## transition state 1 of aqueous Si-O bond cleavage in Si(OSiH₃)₃-OSiH₃, modelling SiO₂, by HF₂⁻ as the attacking anion with NH₄⁺ as the cation, 3 further explicit waters, etchant at 1 mol/L, its parts already together, associative path; at this point: Si-F forms
ωB97M-V/SMD//B3LYP-D4 results
Wiberg bond order between the central Si and the leaving O: 0.69
IAO charge on the central Si atom: 1.89 e
charge of the departing O atom in the intrinsic atomic orbital basis: -0.99 e
Si-F Wiberg bond order (forming bond): 0.20

## wurtzite (B4) ZnO with a bare (10-10) surface, Zn atom (in C2H5Zn; bonded to C, and to O of the surface) of the adsorbed product of the step ZnEt2 → ZnEt* + Et*, coverage 0.75 per nm²
r²SCAN ΔSCF on r²SCAN+rVV10 geometries results
remark: not checked against measurements; the product may have lower forms
Zn 2p3/2 core-level shift vs. Zn bonded to 2 C in gas-phase diethylzinc: -0.80 eV
initial-state part of the Zn 2p3/2 shift (relative to Zn bonded to 2 C in gaseous ZnEt2): 0.49 eV
final-state (screening) part of the Zn 2p3/2 shift (relative to Zn bonded to 2 C in gaseous ZnEt2): -1.29 eV